Calculations on the (001) SrO2 surface (No. 139) (O-terminated, with Sr beneath, from the bulk band edges) with DFT-HSE06 yield an EA of 1.21 eV.
Calculations on the (001) NbCrF6 surface (No. 139) (F-terminated, with CrNbF4 beneath, from the bulk band edges) with r2SCAN+U yield an EA of 4.11 eV.
Calculations on the (011) WBaS4 surface (No. 14) (S-terminated, with S, Ba, W and S beneath, from the bulk band edges) with DFT-HSE06 yield an EA of 4.03 eV.
With DFT-HSE06, we obtain for the (10-10) PtFeSbO6 surface (No. 163) (terminated by a half-occupied layer of Fe2O4, with PtSbO4 beneath, from the bulk band edges) an EA of 4.66 eV.
With DFT-r2SCAN, we obtain for the (001) Au2PtMgO4 surface (No. 10) (terminated by 2 O, with MgPt beneath, from the bulk band edges) an EA of 7.33 eV.
With DFT-r2SCAN, we obtain for the (100) Nd2NCl3 surface (No. 60) (Cl-terminated, with Nd beneath, from the bulk band edges) (remark: 4f levels left out) an EA of 3.11 eV.
Calculations on the (101) chalcopyrite Ga0.5Al0.5As surface (terminated by a half-occupied layer of As, with Ga, As and Al beneath, from the bulk band edges) with DFT-r2SCAN yield an EA of 3.38 eV.
Calculations on the (001) surface of Nb2SiSe4 (P21/c) (ending in 2 Se over Nb2Si, from the bulk band edges) with r2SCAN+rVV10 yield an EA of 4.54 eV.
Calculations on the (11-1) W2NdKO8 surface (No. 12) (O-terminated, with O, O and WO2 beneath, from the bulk band edges) with DFT-r2SCAN (remark: 4f levels left out) yield an EA of 2.98 eV.
With r2SCAN+U, we obtain for the (001) surface of Ba2YMoO6 (P-1) (ending in O over 2 Ba, from the bulk band edges) an EA of 1.52 eV.
With DFT-r2SCAN, we obtain for the (01-12) surface of MgPdF6 (R-3) (ending in F over 2 F, from the bulk band edges) an EA of 7.26 eV.
With DFT-HSE06, we obtain for the (100) AgNO2 surface (No. 44) (AgNO2-terminated, with AgNO2 beneath, from the bulk band edges) an EA of 3.78 eV.